DFT results

| formula | space group | case | method | remark | result | observed |
|---|---|---|---|---|---|---|
| Ca$_2$Pd$_2$Zn | C2/m, #12 | - | r2SCAN meta-GGA | - | volume 21 Å³/atom | - |
| Y2Cl2I3Br | P1 | - | HSE06+D3 | - | highest zone-centre vibration of the computed cell 257.8 cm⁻¹; energy of mixing from YClBr2 and YClI2 in the C2/m structure 1.527 meV/atom | - |
| AlPt$_5$P | P4/mmm, #123 | - | HSE06 hybrid DFT | - | volume 15 Å³/atom | - |
| PtPdNi2Si2 | P4mm | +0.8% uniaxial strain along [001] | r2SCAN meta-GGA | - | density of states within about 0.2 eV of the Fermi level 0.154 states/eV per atom; Drude plasma energy (mean over directions) 3.653 eV; Drude plasma energy (in the basal plane) 3.829 eV; Drude plasma energy (along c) 3.275 eV; resistivity times mean free path, ρλ (mean over directions) 27.36 10⁻¹⁶ Ω m²; resistivity times mean free path, ρλ (in the basal plane) 24.84 10⁻¹⁶ Ω m² | - |
| LiCaYF$_6$ | P3, #143 | - | HISS | doubtful | hole mass (harmonic mean over directions) 1.773 m_e | - |
| ZnInGaSe$_3$Te | P1, #1 | - | DFT (PBEsol) | - | hole mass (harmonic mean over directions) 0.231 m_e; shear modulus (Hill average) 19.93 GPa; Young's modulus (Hill average) 50.33 GPa; Poisson's ratio (Hill average) 0.263; longitudinal speed of sound in a polycrystal 3.377 km/s | - |
| chalcostibite copper antimony disulfide | - | biaxially strained by -1.2% in the (100) plane | r2SCAN meta-GGA | - | longest distance from S to its first shell of neighbours 2.447 Å; strain normal to the (100) plane 0.548 % | - |
| Ti$_6$AgSn$_2$ | P$\bar{6}$2m, #189 | - | optB86b-vdW | - | formation energy -0.1 eV/atom | - |
| CaRhN | P4/mmm, #123 | - | HSEsol | - | theoretical band gap 0.0 eV | - |
| Sr3Li2Mg2P4 | P-3m1 | - | HSE06 hybrid DFT | - | mean electron effective mass 0.42 m_e | - |
| Ga$_2$Si$_2$S$_3$O$_3$ | P1, #1 | - | DFT (PBEsol) | - | transverse speed of sound in a polycrystal 2.819 km/s; elastic Debye temperature 371.7 K | - |
| RbCl2F | P4/mmm | +1% uniaxial strain along [100] | DFT (PBEsol) | - | lowest optical phonon at the zone centre (negative if imaginary) 48.46 cm⁻¹ | - |
| calcium carbonate | Imm2, #44 | - | MACE-MPA-0 (machine-learned potential) | - | formation energy -2.4 eV/atom | CaCO3 (trigonal, R-3c): formation enthalpy -1207 kJ/mol |
| WAlS$_4$ | Cmmm, #65 | - | vdW-DF3-opt2 | - | volume 19 Å³/atom | - |
| BaZrN$_2$ | P4/nmm, #129 | - | DFT (PBEsol) | doubtful | lattice thermal conductivity along the c axis at 300 K 3.277 W/(m K) | - |
| V$_2$MoFe | F$\bar{4}$3m, #216 | - | PBEsol+SOC | - | theoretical band gap 0.0 eV | - |
| Cd5HgTe6 | P3m1 | - | DFT (PBEsol) | doubtful: the gap is so narrow that the bands may be inverted | mean electron effective mass 0.03 m_e | - |
| cubic zinc selenide | - | +4.5% uniaxial deformation along [110] | HSE06 hybrid DFT | - | theoretical smallest direct gap 2.232 eV | unstrained ZnSe (zincblende, F-43m): band gap 2.82 eV (0 K) |
| NiFeS2 | P-4m2 | - | HISS | - | net magnetic moment 0.2 μB/atom | - |
| Nb5Ru | P4/mmm | - | HSE06 hybrid DFT | - | density of states within about 0.2 eV of the Fermi level 0.670 states/eV per atom | - |
| Cu$_2$Al$_2$S$_3$Te | C2, #5 | biaxially strained by +2.25% in the (100) plane | r2SCAN meta-GGA | - | volume 21 Å³/atom | - |
| PdAuNiSn$_2$ | P3m1, #156 | biaxially strained by -0.5% in the (10$\bar{1}$0) plane | HSE06 hybrid DFT | without LO-TO splitting | highest zone-center phonon frequency 210 cm-1 | - |
| Ba3ZnCdSb4 | Cm | - | PET-OMat-S (machine-learned potential) | - | formation energy -0.7 eV/atom | - |
| CsIrO2 | R-3m | - | DD-RSH-CAM | - | theoretical smallest direct gap 4.094 eV | - |
| Re$_7$Os | P$\bar{6}$m2, #187 | - | SG4 | - | volume 14 Å³/atom | - |
| NbAu | P4/nmm, #129 | - | HSE06 hybrid DFT | - | density of states within about 0.2 eV of the Fermi level 0.622 states/eV per atom; mean Fermi velocity 5.223 10⁵ m/s; elastic constant C11 240.4 GPa; elastic constant C12 126.6 GPa; elastic constant C13 142.2 GPa; elastic constant C33 244.2 GPa | - |
| PtCuAl$_2$ | Cm, #8 | - | DFT (PBEsol) | - | density 9.349 g/cm³; mean distance to the nearest neighbour 2.553 Å; lattice constant a 8.671 Å; lattice constant b 3.322 Å; lattice constant c 4.082 Å; β of the conventional cell 109.2 ° | - |
| Cr3Si | Pm-3n | -2.4% biaxial strain in the (110) plane | v2-sregTM | - | density of states within about 0.2 eV of the Fermi level 0.655 states/eV per atom | - |
| Nb$_8$Te$_3$Se | I4mm, #107 | - | r²SCAN+D3(BJ) | - | formation energy -0.4 eV/atom | - |
| Hf$_2$NiGa$_3$ | R$\bar{3}$m, #166 | - | r2SCAN meta-GGA | - | density of states within about 0.4 eV of the Fermi level 0.661 states/eV per atom | - |
| zirconium monogermanide | Cmcm, #63 | - | WC | - | density of states within about 0.2 eV of the Fermi level 0.356 states/eV per atom; mean Fermi velocity 3.923 10⁵ m/s | - |
| Ta$_2$W$_2$Cu | I4/mmm, #139 | - | r2SCAN meta-GGA | - | lowest optical phonon at the zone centre (negative if imaginary) 100.9 cm⁻¹ | - |